Calculations on PtAl2 (Fm-3m) (cubic fluorite, under negative hydrostatic pressure) with r2SCAN meta-GGA yield a three times the bulk modulus (3B) of 427 GPa. Calculations on CoAl (Pm-3m) (under hydrostatic tension) with r2SCAN meta-GGA yield a three times the bulk modulus (3B) of 600 GPa. Calculations on ZrN (Fm-3m) (in hydrostatic tension) with r2SCAN meta-GGA yield a three times the bulk modulus (3B) of 787 GPa.